First-principles data

At the r2SCAN on HSE06 geometries level, Cl on O's site next to interstitial H in monoclinic ZrO2 (P21/c) (charge -1, spin 1/2, on the O site with 3 Zr at a mean 2.09 Å, about C1 symmetry, nucleus: Zr with 7 O at 2.05 to 2.28 Å, 3.17 Å from the atom with the most spin) (remark: not checked against measurements) shows a ⁹¹Zr nuclear quadrupole coupling constant (NQCC) of -9.05 MHz.
At the PBEsol on HSE06 geometries level, a Sr–N defect pair (Sr_Hf–N_O) in ordered Hf₀.₅Zr₀.₅O₂ (Pc) (polar orthorhombic phase, Hf and Zr in alternate (001) planes, charge +2, spin 1/2, on the O site with 2 Hf and 1 Zr at a mean 2.11 Å, about C1 symmetry, nucleus: Zr with 7 O at 2.05 to 2.44 Å, 3.3 Å from the atom with the most spin) shows a ⁹¹Zr nuclear quadrupole coupling constant (NQCC) of -57.1 MHz and a Voronoi spin population of the atom of 0.009 electrons.